First-principles data

LDA gives CsCoCl3 (P6_3/mmc, hexagonal) (remark: doubtful: it includes the strain energy of another functional's geometry) a formation energy of -1.38 eV/atom. r²SCAN predicts that a two-dimensional crystal of In4Te2SeS (Cm, monoclinic) (1 monolayer) (remark: doubtful: it includes the strain energy of another functional's geometry) has a formation energy of -0.55 eV/atom. PBE predicts that SnGeSb2SeTe4 (Cm, monoclinic) has a formation energy of -0.13 eV/atom. PBEsol predicts that Ge2SnSiO8 (Pm) has a formation energy of -1.97 eV/atom. LDA gives CdZnCl2Br2 (Cm, monoclinic) a formation energy of -1.22 eV/atom. PBEsol gives Ta4Nb4CP7 (Imm2, orthorhombic) a formation energy of -0.90 eV/atom. PBE gives Cd4Mg3HgS4Se4 (P3m1, trigonal) (remark: doubtful: it includes the strain energy of another functional's geometry) a formation energy of -0.80 eV/atom. PBE predicts that Pb3SiGe2C6 (P31m, trigonal) has a formation energy of 0.97 eV/atom. LDA gives FeCoTe2 (P-4m2, tetragonal) (remark: doubtful: it includes the strain energy of another functional's geometry) a formation energy of 0.01 eV/atom. rev-vdW-DF2 predicts that HfTiC2 (P4/mmm) (remark: doubtful: it includes the strain energy of another functional's geometry) has a formation energy of -0.94 eV/atom. PBE gives ScNbO4 (I4_1/a, tetragonal) a formation energy of -3.04 eV/atom. PBEsol predicts that Y3LuO6 (Cm) has a formation energy of -3.59 eV/atom. PBE+D3 predicts that RbAlGeO4 (P6_3, hexagonal) (remark: doubtful: it includes the strain energy of another functional's geometry) has a formation energy of -2.32 eV/atom. PBEsol predicts that Hf2Ti2NbC5 (Imm2, orthorhombic) has a formation energy of -0.88 eV/atom. PBE gives ZrPtSiGe (Pmm2, orthorhombic) (remark: doubtful: it includes the strain energy of another functional's geometry) a formation energy of -0.60 eV/atom. MACE-MPA-0 (machine-learned potential) predicts that SnPb3Ge4Si4 (Cm, monoclinic) has a formation energy of 0.22 eV/atom. WC predicts that SrMg2N2 (P-3m1, trigonal) (remark: doubtful: it includes the strain energy of another functional's geometry) has a formation energy of -0.82 eV/atom. PBE predicts that a sheet of NbWTeS3 (remark: doubtful: it includes the strain energy of another functional's geometry) has a formation energy of -0.74 eV/atom. r²SCAN predicts that Ga3AsSb2 (Imm2, orthorhombic) (remark: doubtful: it includes the strain energy of another functional's geometry) has a formation energy of -0.28 eV/atom. PBEsol gives CsLaSi4 (C222_1, orthorhombic) a formation energy of -0.17 eV/atom. PBEsol gives alpha-AuTi3 (Pm-3m) a formation energy of -0.27 eV/atom. PBEsol predicts that Sr3As4 (Fdd2, orthorhombic) has a formation energy of -0.97 eV/atom. PBE predicts that CoAg (P-6m2) has a formation energy of 0.44 eV/atom. PBE predicts that HfZrTiGeO8 (I-4) has a formation energy of -2.88 eV/atom.